According to PBEsol at r²SCAN's lattice, the aluminum-sodium pair (Al_Zn–Na_Zn) in zinc-blende ZnS (#216) (charge state 0, Cs symmetry) (remark: the defect has a further local mode, which wasn't calculated) has a mean bond length d_Al–S from the defect Al to its 4 nearest S atoms (64-atom host supercell, 1×1×1 k-mesh) of 2.279 Å.